CdZn3Te4 [P-4m2], -1.6% biaxial strain in the (001) plane by DFT-r2SCAN => (001) out-of-plane strain 1.797 %
RbCsTe [P4/nmm], -1.5% biaxial strain in the (001) plane by DFT-r2SCAN => (001) out-of-plane strain 1.361 %